MnCo2PtNi4 in P-4m2 / r2SCAN / net magnetic moment: 1.3 μB/atom
Co5Ni in P-62m, #189, (10-10) surface, 14.8 Å thick / LDA / net magnetic moment: 1.5 μB/atom
FePt4Pd, (101) surface slab, ~11 Å thick / PBEsol / net magnetic moment: 0.6 μB/atom
GdNiAl in P-62m, #189, (10-10) surface, 11.8 Å thick / HSE06 / net magnetic moment: 2.5 μB/atom